compound, space group, case, theory, rigidity modulus [GPa], Young's modulus E [GPa]
Ca₂Cu₂Si, "C2/c, No. 15", -, DFT-r2SCAN, 32, 83
MnPt₇Ge₂, "I4/mmm, No. 139", -, DFT-r2SCAN, 63, 171
Ba₆Ni₅O₁₅, "R32, No. 155", -, r²SCAN+U, 51, 133
alpha-Ta₅Si₃, "I4/mcm, No. 140", -, DFT-r2SCAN, 146, 362
antiperovskite Cr3GaN, Pm-3m, -, DFT-PBEsol, 127, 328
rocksalt LaSb, "Fm-3m, No. 225", no spin, DFT-r2SCAN, 33, 82.6
Mg₃NiO₄, "Pm-3m, No. 221", -, r²SCAN+U, 129, 310
TaNi9Sb2, P4/mmm, -, DFT-r2SCAN, 84, 220
MnAl₃, "Cmcm, No. 63", -, DFT-r2SCAN, 58, 145
Pd₄AgTe, "P2₁/m, No. 11", -, r²SCAN+rVV10, 34, 93
GaSiO₃, "P-31m, No. 162", -, DFT-r2SCAN, 79.6, 205
monoclinic KCrF₃, -, -, r²SCAN+U, 20, 53
Nb₂GeC MAX phase, "P6₃/mmc, No. 194", -, DFT-r2SCAN, 108, 276
LiSrCaGe₃, "Fmmm, No. 69", -, DFT-r2SCAN, 34, 82
Tl₄SiS₄, "Cc, No. 9", -, DFT-r2SCAN, 7, 18
Ta₂VO₆, "P4₂/mnm, No. 136", -, DFT-r2SCAN, 95, 247
Ba₂CuGeSi₂, "Fmmm, No. 69", -, DFT-r2SCAN, 42.5, 102
Al₂SiS, "I-42d, No. 122", -, r²SCAN+rVV10, 38, 97
LiFe6Ge5, R-3m, -, DFT-r2SCAN, 73, 180
Na₆(PO₄)₂·H₂O, "C2/c, No. 15", -, r²SCAN+rVV10, 32, 80
NaCo4B4, P42/n, -, DFT-r2SCAN, 126, 313
CuGeO₃, "P2₁/c, No. 14", -, r²SCAN+U, 74, 194
Rb₂S₂, "P-62m, No. 189", -, DFT-r2SCAN, 8, 21
ZrCoSi, "Pnma, No. 62", -, DFT-r2SCAN, 96, 241